Simulation summary

According to r2SCAN on r2SCAN+rVV10 geometries, an O atom (bonded to Ru; one of 4 alike) of intact adsorbed RuO4 on a-InGaZnO4 with OH coverage of 6.9 nm⁻² (coverage 0.86 per nm²) (remark: one small patch, and a learned potential made the glass; the surface is metastable, as it has a lower form) has a spread of the O 1s initial-state shifts across like atoms (highest minus lowest) of 0.15 eV.